{"compound": "V3Mo3Ge2", "space_group": "R32", "method": "HSE", "energy of formation [eV/atom]": -0.40}